Simulation summary

Formula  Space group  Case  Theory  Remark  Result
Ag1 Cl3 Mg1  P2_1/m, No. 11  (001) surface plane, d_slab = 17.7 Å  HISS  doubtful: it includes the strain energy of another functional's geometry  specific surface energy 0.05 J m-2
N1 S1 Sc2  P6_3/mmc, No. 194  (11-20) surface plane, d_slab = 8.3 Å  DFT-HSE06  doubtful: it includes the strain energy of another functional's geometry  specific surface energy 1.61 J m-2
GeSi12C  R3m  In substituting for Ge, 1 in 4  TM  doubtful: it includes the strain energy of another functional's geometry  substitutional energy 1.55 eV
ZrPd5As  P4/mmm  neutral As vacancy, 28-atom cell, from the pure elements  DFT-PBEsol  -  E_form 1.44 eV
NaZnSO4F  C2/c  neutral Na vacancy, 32-atom cell  AK13  -  total spin moment per cell 1 μ_B; largest local spin magnetic moment μ_spin 0.061 μ_B
Ba2IrZnN  P4/mmm  -  DFT (LDA)  -  electronic DOS in a window of about ±0.4 eV centered on the Fermi energy 0.515 states/eV per atom
Co1 Ni4 Pt2  -  (100) slab, ~8 Å thick, indexed on the ordered crystal's axes, outermost Pt replaced by Fe  DFT-r2SCAN  -  workfunction 4.41 eV
Ge2 Te3  -  Al-on-Ge substitution (Al_{Ge}) (4-fold site) in a sheet, 6.25% Al substitution  DFT-PBEsol  -  electronic DOS in a window of about ±0.4 eV centered on the Fermi energy 0.444 states/eV per atom